According to DFT-HSE06, CaAg2S2 (space group P-3m1) (at 5 GPa) has an a-axis lattice constant of 4.112 Å, a unit cell dimension c of 6.661 Å, a D_calc of 5.447 g/cm^3, a mean nearest-neighbor separation of 2.622 Å, a shortest Ca–neighbor distance in the first coordination shell of 2.804 Å and a d_max from Ca to its first coordination shell of 2.804 Å.
At the DFT-HSE06 level, rhombohedral Al5AsIn2P6 (space group R3m, #160) shows an a-axis lattice constant of 3.974 Å, a unit cell dimension c of 68.20 Å, a D_calc of 3.340 g/cm^3, a mean nearest-neighbor separation of 2.391 Å, a shortest As–neighbor distance in the first coordination shell of 2.441 Å and a d_max from As to its first coordination shell of 2.626 Å.